InGaZnO4 quenched into the amorphous state at 270 K ps⁻¹, O atom (bonded to 1 In, 2 Ga and 1 Zn; 3.21 Å from the defect) at an O vacancy (charge 0; the missing O was bonded to 1 In and 2 Zn; nearest metals Zn at 1.4 Å, In at 1.7 Å, Zn at 1.8 Å, In at 3.2 Å and Zn at 3.5 Å) by LAK on r2SCAN geometries (remark: such values missed their lab check; a learned potential made the glass; the structure isn't a minimum in HSE06) -> ¹⁷O QCC (C_Q) 2.35 MHz
amorphous In-Zn-O with In:Zn = 1:3, O atom (bonded to 4 Zn at 1.93 to 2.04 Å), pristine, quenched model 4 by LAK on r2SCAN geometries (remark: such values missed their lab check; a learned potential made the glass; the sign means little, as η is near 1) -> ¹⁷O QCC (C_Q) 1.43 MHz
amorphous In-Ga-Zn oxide (In:Ga:Zn = 1:4:1), O atom (bonded to 2 Ga and 2 Zn; to 2 Ga and 1 Zn without the defect; 3.12 Å from the defect) at an O vacancy holding two H (charge +2; as one H on metal and a hydroxyl; the missing O was bonded to 1 In and 2 Ga; nearest metals Ga at 1.6 Å, Ga at 2.0 Å, In at 2.6 Å, Ga at 3.2 Å and Ga at 3.3 Å) by LAK on r2SCAN geometries (remark: such values missed their lab check; a learned potential made the glass) -> ¹⁷O QCC (C_Q) -3.57 MHz
amorphous mixed oxide of indium, gallium and zinc in the atomic proportions 2:1:1, O atom (bonded to 2 In, 1 Ga and 1 Zn; 3.29 Å from the defect) at interstitial H (charge +1; as a hydroxyl; nearest metals In at 2.6 Å, Ga at 2.6 Å, In at 2.7 Å, Ga at 2.8 Å and In at 2.8 Å) by HSE06 on r2SCAN geometries (remark: such values missed their lab check; a learned potential made the glass) -> ¹⁷O QCC (C_Q) 2.73 MHz